{"formula": "C4H3AgN2O", "sg": "P21/c", "xc": "r²SCAN+rVV10 shifted to the HSE06 gap", "energy at which direct absorption first reaches 1 per micrometre [eV]": 4.03, "computed absorption edge offset above E_g [eV]": 0.24, "energy at which direct absorption first reaches 10 per micrometre [eV]": 4.30, "coefficient of direct absorption for 589 nm light [per μm]": 0.00, "maximum theoretical PV efficiency for a 0.5-micrometer-thick absorber (direct absorption only) [%]": 0.0}
{"formula": "Zn3Ti2O7", "sg": "Cmc21", "xc": "r²SCAN shifted to the HSE06 gap", "energy at which direct absorption first reaches 1 per micrometre [eV]": 4.33, "computed absorption edge offset above E_g [eV]": 0.08, "energy at which direct absorption first reaches 10 per micrometre [eV]": 4.46, "coefficient of direct absorption for 589 nm light [per μm]": 0.00, "maximum theoretical PV efficiency for a 0.5-micrometer-thick absorber (direct absorption only) [%]": 0.0}